isolated system of one neutral nickel atom and one neutral arsenic atom, energies in the center-of-mass system, collision at zero impact parameter, lowest state found by scalar-relativistic ωB97M-V (remark: not checked against measurements) -> closest-approach distance at 1000 eV 0.562 Å, closest-approach distance at 3000 eV 0.3925 Å